Computed values

With r2SCAN molecular dynamics, we obtain for the recoil ejection of SiHBr from the surface of initially bare Si(100), with buckled dimers (p(2×2)), then modified (added HBr: 5.1 per nm²) (kick along the outward normal to the group SiHBr as a whole, which has 2 Si-Si bonds to the surface and whose Si lies 2.12 Å below the highest atom, 1.18 nm² cell at 0 K, one trajectory after a recoil of 10.37 eV) a SiHBr height at 13.53 fs relative to its initial position of 0.570 Å, a SiHBr height at 26.5 fs relative to its initial position of 1.07 Å, a SiHBr height at 39.7 fs relative to its initial position of 1.53 Å, a SiHBr height at 57.3 fs relative to its initial position of 2.06 Å, a SiHBr height at 74.9 fs relative to its initial position of 2.51 Å and a SiHBr height at 96.9 fs relative to its initial position of 3.02 Å.